First-principles data

| formula | symmetry | functional | result |
|---|---|---|---|
| Pd<sub>5</sub>InAl<sub>4</sub> | No. 123 | DFT (r2SCAN) | resistivity–mean free path product along the worst axis 12.1 ×10⁻¹⁶ Ω m² |
| Ca3ScTe4 | Cmmm | r²SCAN+rVV10 | resistivity–mean free path product along the worst axis 41.0 ×10⁻¹⁶ Ω m²; spin polarization P of the electric current 2 % |
| V<sub>2</sub>CrCoIr<sub>2</sub>Al<sub>2</sub> | No. 115 | DFT (r2SCAN) | resistivity–mean free path product along the worst axis 33.7 ×10⁻¹⁶ Ω m²; spin polarization P of the electric current 100 % |
| Na<sub>4</sub>CdTl<sub>3</sub> | No. 115 | DFT (r2SCAN) | resistivity–mean free path product along the worst axis 41.5 ×10⁻¹⁶ Ω m² |
| Ag4Cl6F | C2 | r²SCAN+rVV10 | resistivity–mean free path product along the worst axis 74.5 ×10⁻¹⁶ Ω m² |
| Sr<sub>2</sub>PdCuN | No. 123 | DFT (r2SCAN) | resistivity–mean free path product along the worst axis 128 ×10⁻¹⁶ Ω m² |
| Ag<sub>4</sub>Au<sub>5</sub> | No. 139 | DFT (r2SCAN) | resistivity–mean free path product along the worst axis 11.8 ×10⁻¹⁶ Ω m² |
| CaLa<sub>2</sub>Y<sub>3</sub>Te<sub>6</sub> | No. 12 | r²SCAN+rVV10 | resistivity–mean free path product along the worst axis 34.1 ×10⁻¹⁶ Ω m² |
| CaScAs | I4/mmm | DFT (r2SCAN) | resistivity–mean free path product along the worst axis 121 ×10⁻¹⁶ Ω m²; spin polarization P of the electric current 37 % |
| BaAu<sub>2</sub>As<sub>2</sub> | No. 12 | DFT (r2SCAN) | resistivity–mean free path product along the worst axis 104 ×10⁻¹⁶ Ω m² |
| LaBi3 | I4/mmm | r²SCAN+rVV10 | resistivity–mean free path product along the worst axis 14.0 ×10⁻¹⁶ Ω m² |
| TiCo<sub>3</sub>Ga<sub>2</sub> | No. 164 | DFT (r2SCAN) | resistivity–mean free path product along the worst axis 32.9 ×10⁻¹⁶ Ω m² |
| Sc<sub>3</sub>AlO | No. 65 | DFT (r2SCAN) | resistivity–mean free path product along the worst axis 25.8 ×10⁻¹⁶ Ω m² |
| TiZn<sub>7</sub> | No. 166 | DFT (r2SCAN) | resistivity–mean free path product along the worst axis 21.6 ×10⁻¹⁶ Ω m² |
| ScTi2Ir2 | Cmcm | DFT (r2SCAN) | resistivity–mean free path product along the worst axis 39.5 ×10⁻¹⁶ Ω m²; spin polarization P of the electric current -10 % |
| Mg2In2Bi3 | P-1 | r²SCAN+rVV10 | resistivity–mean free path product along the worst axis 73.1 ×10⁻¹⁶ Ω m² |